Calculated properties

In₂AlSb₂As (112̄0) (space group P3m1), 8.9 Å film
functional: DFT-PBEsol
electron affinity: 3.97 eV